Calculated properties

r2SCAN+rVV10 predicts that the reaction Ta-O + CH3OH → Ta-OCH3 + H-O of one molecule with one Ta-O bond in a-Ta2O5 (with the unreacted molecule adjacent to a single typical 2.11 Å bond, target Ta 6-fold coordinated by O, leaving O 3-fold by Ta at 104° and 127° to the bond) (remark: a learned potential made the glass; other bonds change too) has a distance of the departing oxygen atom from the attacked tantalum atom of 2.06 Å, a distance from the molecule-derived O to the attacked Ta site of 2.39 Å, a separation of the migrating hydrogen from the molecule-derived oxygen of 1.00 Å and a distance between the leaving O and the transferred H of 2.41 Å.